Pb2ZnTe3 in R3m by DFT-HSE06 → calculated lowest direct bandgap 1.25 eV
BaOI in R-3m by DFT-HSE06 → calculated lowest direct bandgap 3.78 eV
CuSiPS in Pmn21, No. 31 by DFT-HSE06 → calculated lowest direct bandgap 1.13 eV
TiY2SiO7 in Cm, No. 8 by PBE0 → calculated lowest direct bandgap 7.14 eV, D_calc 3.99 g/cm³
Cs2LiBiO4 in I-4 by DFT-r2SCAN → calculated lowest direct bandgap 2.34 eV
thallium silver sulfide (TlAgS) in Pnma, No. 62 by DFT-HSE06 → calculated lowest direct bandgap 1.43 eV
cesium barium tin selenide (Cs2Ba2SnSe) in R-3m, No. 166 by DFT-HSE06 → calculated lowest direct bandgap 0.98 eV
barium silver phosphide (BaAgP) in P63/mmc, No. 194 by DFT-HSE06 → calculated lowest direct bandgap 1.19 eV
mercury palladium chloride (HgPdCl6) in P-31c, No. 163 by DFT-HSE06 → calculated lowest direct bandgap 1.88 eV
cadmium indium telluride (CdIn2Te4) in I4/m, No. 87 by DFT-HSE06 → calculated lowest direct bandgap 1.20 eV; vs observed: CdIn2Te4 (I-4): smallest direct gap 1.25 eV
cesium copper indium chloride (Cs2CuInCl6) in R3m, No. 160 by DFT-HSE06 → calculated lowest direct bandgap 2.50 eV
Au4O5S in P-4, No. 81 by DFT-HSE06 → calculated lowest direct bandgap 3.35 eV
NaRhF4 in Cmmm by DFT-HSE06 → calculated lowest direct bandgap 3.51 eV
Bi3NaO4I2 in Cm, No. 8 by DFT-HSE06 → calculated lowest direct bandgap 2.76 eV, D_calc 7.43 g/cm³
CuSr2SbI2 in R3m, No. 160 by DFT-HSE06 → calculated lowest direct bandgap 1.95 eV
rubidium tin fluoride (RbSnF3) in Pnma, No. 62 by DFT-HSE06 → calculated lowest direct bandgap 4.55 eV